PBEsol gives Cr2Fe (space group Fmmm) an a-axis length of 2.850 Å, a b of 3.896 Å, a length of lattice vector c of 11.87 Å, a mass per unit volume of 8.054 g/cm3, an avg. NN distance rNN of 2.414 Å and an average distance d_avg from Cr to the 8 nearest atoms of 2.426 Å.
r2SCAN predicts that a (110) thin film of CrRuIrGa (ca. 10 Å thick, outermost chromium exchanged for vanadium) has a WF of 4.9 eV.
HSE06 gives the (100) surface of K2PdS2 (space group Pbam) (13.6 Å film) an electron affinity of 2.8 eV.
LDA predicts that a WMnFeAl(110) slab (space group F-43m) (d_slab = 10.3 Å) has a density of states within about 0.2 eV of the Fermi energy of 0.812 states/eV per atom, a spin polarization near the Fermi level of -20.42 % and a largest local magnetic moment (spin contribution) of 1.856 Bohr magnetons.
N12 predicts that a neutral interstitial Cu atom (Cu_i) in MnIn2SnO6 (space group R-3) (30-atom cell, chemical potentials of the pure elements) (remark: not the ground state; doubtful: it includes the strain energy of another functional's geometry) has a ΔEf of 2.1 eV.
PBEsol+DMFT gives a Ta2Fe3Co(10-10) slab (space group P63/mmc) (d_slab = 4.1 Å) a maximum long-time d-shell magnetic moment in the paramagnetic phase of 2.039 Bohr magnetons, a maximum equal-time d-shell moment of 2.478 Bohr magnetons and a mass enhancement m*/m of 3.556.
r2SCAN+D3(BJ)+SOC gives neutral La on the In site (La_In) in La2Zn2In (space group P4/mbm) (30-atom cell, chemical potentials of the pure elements) (remark: doubtful: it includes the strain energy of another functional's geometry) a ΔEf of 1.5 eV.
r2SCAN predicts that a NbW2Mo4(100) slab (space group Fmmm) (d_slab = 6.3 Å) has a density of states within about 0.2 eV of the Fermi energy of 0.936 states/eV per atom.